First-principles data

Crystal; System; Functional; Remark; Absolute electrostatic potential energy difference between the vacuum regions on either side of the slab [eV]
a free-standing (100) film of 8 cation layers cut from tetragonal (P42/nmc) HfO2; indexed on a 3.6 × 3.6 × 5.2 Å cell, with 1 × (O replaced by NH) on each face per 37 Å² cell; PBEsol on r²SCAN+rVV10 geometries; "not checked against measurements; the film left that phase as it relaxed, and what it became depends on the search; sensitive to the arrangement of H"; 0.00
free-standing Hf₀.₅Zr₀.₅O₂ slab (parent phase: monoclinic P21/c, orientation: (100), cation layers: 6); cations ordered in alternating Hf and Zr planes, 1 H₂O per surface, in-plane cell area 27 Å²; LDA on r²SCAN+rVV10 geometries; "not checked against measurements; sensitive to the arrangement of H"; 0.01